Simulation summary

a-InGaZnO4 at a low density of 5.53 g/cm³, O atom (bonded to 2 Ga and 1 Zn at 1.83 to 2.02 Å), melt-quench model no. 8, without defects; HSE06 on r2SCAN geometries (remark: such values missed their lab check; a learned potential made the glass); quadrupole coupling C_Q of ¹⁷O 4.86 MHz